First-principles data

HSE06 predicts that La3InTe6 in Pnnm has a calculated VBM–CBM gap of 0.84 eV.
r2SCAN gives Mn3ReO6 in Pc a cell volume per atom of 10.8 Å3/atom.
r2SCAN predicts that GaIrO4 in I4_1md has a net magnetization of 0.00 Bohr magnetons per atom.
r2SCAN gives HfNi2ZnAl4 in I4/mmm a heat of formation of -0.53 eV atom⁻¹.
LDA gives BiSb2Te3 in P-3m1 a ρ of 7.41 g cm⁻³, an energy above the convex hull of competing phases of 3 meV per atom and a DOS at E_F of 0.02 per eV per atom.
r2SCANh gives Mg18Zn17SnSe18S18 in P3m1 a cell volume per atom of 23.1 Å3/atom.
PBEsol gives TiV7 in R-3m a B_0 of 181 GPa.
r2SCAN predicts that FeCr8Mo7F48 in R-3 (remark: the magnetic order is undecided) has a maximum atomic magnetic moment μ_max of 4.00 Bohr magnetons, a magnetization of 0.03 T and a lowest energy among non-FM spin configurations, referenced to FM of -17 meV per magnetic atom.